First-principles data

compound, system, theory, remark, result
bare W(110), "reaction HfCp(NMe2)3 → Hf(C5H5)(NMe2)2* + NMe2* (HfCp(NMe2)3 = (cyclopentadienyl)tris(dimethylamido)hafnium) at a full inhibitor layer of 1-octanethiol (bound by OctSH → C8H17S* + ½ H2; 6.1 per nm²), less one molecule per cell,, 1.48 nm² cell, gas at 10 Pa", transition-state theory on optB88-vdW//r2SCAN+rVV10, "not checked against measurements; from a constrained structure, not a true saddle; the inhibitors move aside, over an unknown barrier; with estimated vibrations", base-10 logarithm of the unimolecular rate constant from the adsorbed state in s⁻¹ at 250 °C -83.6
amorphous HfO2 with 6.7 OH per nm², "reaction [C4H9S]* + HfCp2Me2 → Me* + [C4H9S]Hf(C5H5)2Me (HfCp2Me2 = bis(cyclopentadienyl)dimethylhafnium) at a full inhibitor layer of butanethiol (bound by BuSH + OH* → C4H9S* + H2O; 3.3 per nm²), less one molecule per cell,, 1.19 nm² cell, gas at 10 Pa", transition-state theory on rev-vdW-DF2//r2SCAN+rVV10, not checked against measurements; an unconfirmed saddle; one patch of a glass that a learned potential made; with estimated vibrations, base-10 logarithm of the unimolecular rate constant from the adsorbed state in s⁻¹ at 250 °C -0.5
clean copper (111) surface, "reaction [C5H7O2]* + Ru(tmm)(CO)3 → [C5H7O2]Ru(tmm)(CO)2* + CO (Ru(tmm)(CO)3 = tricarbonyl(trimethylenemethane)ruthenium) at a full inhibitor layer of acetylacetone (enol) (bound by Hacac → C5H7O2* + ½ H2; 2.7 per nm²), 1.48 nm² supercell, gas pressure 10 Pa", transition-state theory on optB88-vdW//r2SCAN+rVV10, "not checked against measurements; from a constrained structure, not a true saddle; with estimated vibrations", base-10 logarithm of the unimolecular rate constant from the adsorbed state in s⁻¹ at 250 °C -6.0
amorphous SiO2 with 4.1 OH per nm², "reaction O-H* + MoCl5 → O-MoCl4* + HCl at a full inhibitor layer of (dimethylamino)dimethyl(octyl)silane (bound by SiMe2(nOct)(NMe2) + H* → SiC10H23* + C2H7N; 2.8 per nm²), 1.45 nm² cell, gas at 10 Pa", transition-state theory on rev-vdW-DF2//r2SCAN+rVV10, not checked against measurements; a higher saddle may lie on the way; an unconfirmed saddle; one patch of a glass that a learned potential made; the slab has a lower form; with estimated vibrations, base-10 logarithm of the unimolecular rate constant from the adsorbed state in s⁻¹ at 400 °C -14.3
bare TiN(100) slab, "reaction GaMe3 → GaMe2* + Me* (GaMe3 = trimethylgallium) at a full inhibitor layer of butanethiol (bound by BuSH → C4H9S* + ½ H2; 5.6 per nm²), 1.78 nm² supercell, gas pressure 10 Pa", transition-state theory on rev-vdW-DF2//r2SCAN+rVV10, "not checked against measurements; from a constrained structure, not a true saddle; its electronic state is in doubt; the inhibitors move aside, over an unknown barrier; the reference layer relaxed to a lower form; with estimated vibrations", base-10 logarithm of the unimolecular rate constant from the adsorbed state in s⁻¹ at 250 °C -24.8
clean ruthenium (0001) surface, "reaction Ru(tmm)(CO)3 → Ru(tmm)(CO)2* + CO* (Ru(tmm)(CO)3 = tricarbonyl(trimethylenemethane)ruthenium) at a full inhibitor layer of (3-aminopropyl)triethoxysilane (bound by APTES → SiC9H22NO3* + ½ H2; 1.3 per nm²), 1.57 nm² supercell, gas pressure 10 Pa", transition-state theory on rev-vdW-DF2//r2SCAN+rVV10, "not checked against measurements; from a constrained structure, not a true saddle; the inhibitors move aside, over an unknown barrier; the rate leaves out the wait in a deeper state, so may be far too fast; the top may be a constrained point on the way into the layer; with estimated vibrations", base-10 logarithm of the unimolecular rate constant from the adsorbed state in s⁻¹ at 250 °C 7.2